Computed values

According to DFT-r2SCAN, the Rh-Zn-In compound Rh2ZnIn [P4/mmm] (+2% (110) biaxial strain) has a density of electronic states g(E) within roughly 0.2 eV on either side of the Fermi level of 0.325 states/eV per atom, an average band velocity magnitude at EF of 6.201 10⁵ m/s, an E(ε) − E(0) of 11.33 meV per atom and an average in-plane stress (tensile positive) of 5.812 GPa.
At the optB88-vdW level, indium(II) sulfide [Fm-3m] shows a density of electronic states g(E) within roughly 0.2 eV on either side of the Fermi level of 0.514 states/eV per atom, an average band velocity magnitude at EF of 7.410 10⁵ m/s and a structural energy difference relative to the R-3m form of 61.90 meV per atom.
According to DFT-PBEsol, titanium cobalt boride (TiCo3B) [Pm-3m] (at the lattice parameters of ZrCo3B) has a density of electronic states g(E) within roughly 0.2 eV on either side of the Fermi level of 0.336 states/eV per atom and a largest local spin magnetic moment μ_spin of 0.000 μB.
At the DFT-HSE06 level, NiIr5 [P-6m2] shows a density of electronic states g(E) within roughly 0.2 eV on either side of the Fermi level of 0.893 states/eV per atom.
At the DFT-HSE06 level, the Mo-Co compound MoCo [P4/mmm] (-1% (001) biaxial strain) shows a density of electronic states g(E) within roughly 0.2 eV on either side of the Fermi level of 0.390 states/eV per atom, an average band velocity magnitude at EF of 8.752 10⁵ m/s, an E(ε) − E(0) of 4.838 meV per atom and an average in-plane stress (tensile positive) of -6.281 GPa.
According to LAK, Se2 Sn1 Te2 Zr1 [P3m1] has a density of electronic states g(E) within roughly 0.2 eV on either side of the Fermi level of 0.098 states/eV per atom.
According to BLYP, lutetium scandium nitride (LuSc3N4) [P4/mmm] has a density of electronic states g(E) within roughly 0.2 eV on either side of the Fermi level of 0.032 states/eV per atom.
According to DFT-PBEsol, ZrTiCu [P4/mmm] has a density of electronic states g(E) within roughly 0.2 eV on either side of the Fermi level of 0.619 states/eV per atom, a G_Hill of 51.60 GPa, an E_Hill of 136.1 GPa, a C11 of 195.2 GPa, a C12 of 71.57 GPa and a C13 of 109.2 GPa.
According to DFT-PBEsol, the Al-Mo compound AlMo4 [I4/m] has a density of electronic states g(E) within roughly 0.2 eV on either side of the Fermi level of 0.561 states/eV per atom, a G_Hill of 113.3 GPa, an E_Hill of 293.1 GPa, a C11 of 382.2 GPa, a C12 of 150.5 GPa and a C13 of 169.8 GPa.
According to MS0, Mg3Al [Pm-3m] has a density of electronic states g(E) within roughly 0.2 eV on either side of the Fermi level of 0.394 states/eV per atom.
At the DFT (LDA) level, FeNi2Te4 [C2/m] (at 10 GPa) shows a density of electronic states g(E) within roughly 0.2 eV on either side of the Fermi level of 0.756 states/eV per atom.
According to r2SCAN+SOC, LaZnSn2Si [I4mm] has a density of electronic states g(E) within roughly 0.2 eV on either side of the Fermi level of 0.338 states/eV per atom.
At the optB88-vdW level, the Au-In-Zn compound Au2InZn3 [P-4m2] (remark: doubtful) shows a density of electronic states g(E) within roughly 0.2 eV on either side of the Fermi level of 0.343 states/eV per atom.
At the DFT-r2SCAN level, Ge1 Si1 Ta2 V2 [P4mm] shows a density of electronic states g(E) within roughly 0.2 eV on either side of the Fermi level of 0.514 states/eV per atom, an intraband plasma frequency ωp (isotropic average) of 3.912 eV, an ωp (basal plane) of 3.903 eV, a Drude plasma energy ħω_p along the c axis of 3.931 eV, a ⟨ρλ⟩ (orientational average) of 14.40 10⁻¹⁶ Ω m² and an in-plane ρλ product of 14.74 10⁻¹⁶ Ω m².
At the DFT-r2SCAN level, A15 Ta3Sn shows a density of electronic states g(E) within roughly 0.2 eV on either side of the Fermi level of 1.119 states/eV per atom.
At the DFT (LDA) level, the Ta-Au compound TaAu5 [C2/m] (+3% (001) biaxial strain) shows a density of electronic states g(E) within roughly 0.2 eV on either side of the Fermi level of 0.531 states/eV per atom, an E(ε) − E(0) of 22.09 meV per atom and an average in-plane stress (tensile positive) of 6.637 GPa.